compound & space group & system & theory & result \\
\hline
CaRu2Ga3 intermetallic & #63 & substitutional Co on the Ru site (Co_Ru), site fraction 1/8 & DFT (r2SCAN) & substitution energy E_sub 0.4 eV \\
MgZr2Pt2 & P4/mbm & - & DFT (r2SCAN) & lattice parameter a 7.574 angstrom; c 3.385 angstrom \\